At the DFT-r2SCAN level, YZnGe in P63/mmc shows an elastic shear modulus of 62 GPa and an elastic modulus of 150 GPa.
According to DFT (LDA), Mg3In in P63/mmc has a mass per unit volume of 3.68 g/cm³, a decomposition energy ΔEd (compound minus competing phases) of -3 meV atom⁻¹ and a density of states at the Fermi level of 0.44 per eV per atom.
At the the RPA on formation and cohesion (on r²SCAN's orbitals) level, MgBeSi2As4 in I-4 (remark: from grey As) shows a RPA formation energy of -0.32 eV per atom.
According to DFT-r2SCAN, Li5PS in P4/mmm has a mass per unit volume of 1.64 g/cm³, a decomposition energy ΔEd (compound minus competing phases) of 50 meV atom⁻¹ and a cohesive energy per atom of 3.09 eV per atom.
At the r²SCAN+rVV10 level, HfSbTe in Immm shows a net spin moment of 0.00 μB per atom.
According to r²SCAN+U, KCuO2 in Cmcm has a bulk modulus B0 of 41 GPa.
According to DFT-r2SCAN, Sc2Se3 in Fddd has a calculated electronic band gap of 0.98 eV. Experimentally, it has a band gap of 2.13 eV.
According to r²SCAN+rVV10, CeAg8Te6 in R-3 has an elastic shear modulus of 15.6 GPa and an elastic modulus of 41 GPa.
At the r²SCAN+rVV10 level, HgZn2Te2Se (110) in Cmc21 shows an ionisation energy of 5.50 eV.
At the the RPA on the volume (on r²SCAN's orbitals) level, Th2AsON in P3m1 shows a V0 (RPA) of 19.86 Å³ per atom.
According to DFT-r2SCAN, MnCu7 in Fm-3m has a net spin moment of 0.00 μB per atom.
According to r²SCAN+rVV10, BaAs2P in C2 has a mass per unit volume of 4.93 g/cm³, a decomposition energy ΔEd (compound minus competing phases) of 30 meV atom⁻¹ and a cohesive energy per atom of 3.76 eV per atom.
At the diffusion Monte Carlo on cohesion (with LDA's fixed nodes) level, K2BaF4 in I41/amd shows a diffusion Monte Carlo cohesive energy of 4.391 eV per atom.
At the DFT-r2SCAN level, Y3Sc2Rh3 in Cmcm shows a mass per unit volume of 6.24 g/cm³, a decomposition energy ΔEd (compound minus competing phases) of 29 meV atom⁻¹, a cohesive energy per atom of 5.36 eV per atom and a density of states at the Fermi level of 0.65 per eV per atom.
According to DFT-r2SCAN, TiVGaC in P63mc has an orientationally averaged coefficient of linear thermal expansion αL at room temperature from fully quasiharmonic r²SCAN calculations of 8.2 10⁻⁶/K, an absolute ratio of negative- to positive-Grüneisen mode contributions to thermal expansion at room temperature, calculated with r²SCAN of 0.00 %, a minimum principal CTE α_min at room temperature (r2SCAN) of 5.2 10⁻⁶/K and a largest principal thermal expansion coefficient at room temperature calculated with r2SCAN of 9.2 10⁻⁶/K.
At the the RPA on the volume (on r²SCAN's orbitals) level, SrY2Rh9 in R-3m shows a V0 (RPA) of 17.46 Å³ per atom.
According to DFT-r2SCAN, Ba3Al5 in P63/mmc has a bulk modulus B0 of 36 GPa.
At the r²SCAN+rVV10 level, the (20-1) surface of AgSbTe in C2/m (remark: perhaps lowered by a distortion) shows a specific surface energy of 0.32 J/m².
According to DFT-r2SCAN, Fe2IrSi in F-43m has a maximum magnetic moment on an individual atom of 3.02 Bohr magnetons, a magnetization of 1.23 T, a Fermi-level spin polarization magnitude of 2 % and an E(lowest non-FM order) − E(FM) of 173 meV per magnetic atom.
According to DFT-r2SCAN, TaMnP in Pnma has a bulk modulus B0 of 201 GPa.
At the r²SCAN+rVV10 level, ordered PbTe0.5Se0.5 (10-11) in R-3m shows a specific surface energy of 0.47 J/m².
At the spin-polarised G₀W₀@HSE06 (with r²SCAN+U's spin-orbit coupling added) level, Mg4VO5 in I4/m shows a conduction band edge spin splitting (HSE06+G0W0 with SOC) of 0.00 eV, a HSE06+G0W0 band gap with spin-orbit coupling of 4.29 eV and an E(lowest empty d) − E_CBM (G₀W₀/HSE06 + SOC) of 1.77 eV.
At the DFT-r2SCAN level, Y2TiWO8 in I-4 shows a mass per unit volume of 6.13 g/cm³, a decomposition energy ΔEd (compound minus competing phases) of -1 meV atom⁻¹ and a cohesive energy per atom of 6.96 eV per atom.
At the spin-polarised G₀W₀@HSE06 level, Rb2NiO2 in I4/mmm shows a height of the lowest empty d state above the conduction band bottom from one-shot GW on top of HSE06 of 0.00 eV.
At the DFT-r2SCAN level, Mo3Si4 (103) in I4/mmm shows a work function φ of 4.90 eV.
According to DFT-r2SCAN, Ni3Si (0001) in P63/mmc (no spin) has a work function φ of 5.07 eV.
At the DFT-r2SCAN level, PdAg4Au7 in P-1 shows an elastic shear modulus of 31 GPa and an elastic modulus of 87 GPa.
At the a learned potential, quasi-harmonic to first order, on a structure that the potential relaxed and DFT didn't level, ordered BeTe0.5Se0.5 in I-42d shows an αc (300 K, MLIP) of 7.4 10⁻⁶/K.
According to DFT-r2SCAN, ordered Ba0.5Ca0.5SnO3 in P4/mmm has a formation energy of -2.39 eV per atom.
At the DFT-r2SCAN level, the (11-2) surface of NaSr2AlP3 in C2/m shows a specific surface energy of 0.76 J/m².
At the DFT-r2SCAN level, ScAu2Al (110) in Fm-3m shows a specific surface energy of 1.19 J/m².
At the r²SCAN+U level, TlCu(CO3)(OH) in P63/m shows a volume of 13.1 Å³ per atom.